First-principles data

Within r²SCAN, MgFeC2O6 (R-3, rhombohedral) is found to have a formation energy of -1.82 eV/atom. Within r²SCAN, FeMn3Si4 (R3, rhombohedral) is found to have a bulk modulus of 190 GPa.